formula  space group  case  functional  remark  isotropic ¹¹B hyperfine coupling constant [MHz]  dipolar hyperfine coupling T of ¹¹B (A∥ = a_iso + 2T) [MHz]
BN  F-43m  C on N's site next to C on N's site, charge -1, spin 1/2, about C2v symmetry, nucleus: B with 3 N at 1.56 to 1.59 Å and 1 C at 1.61 Å, 1.61 Å from the atom with the most spin, mean of 2 alike  DFT-HSE06  in a test radical the isotropic part was over 25% off the all-electron value  41.2  8.26